First-principles data

## tetragonal Al$_{2}$S$_{3}$
r²SCAN results
shear modulus μ: 45 GPa
Young's modulus: 113 GPa

## PdSrSi (space group P2$_{1}$3, no. 198)
r²SCAN results
shear modulus μ: 25 GPa
Young's modulus: 68 GPa

## Ni$_{3}$Fe (space group I4/mmm, no. 139)
r²SCAN results
shear modulus μ: 96 GPa
Young's modulus: 251 GPa

## MnF$_{2}$ (space group Pbcn, no. 60)
r2SCAN+U results
shear modulus μ: 25 GPa
Young's modulus: 69 GPa
experiment: MnF2 (rutile, P42/mnm): shear modulus 31.65 GPa (300 K, Hill average of single-crystal constants, pulse ultrasonic)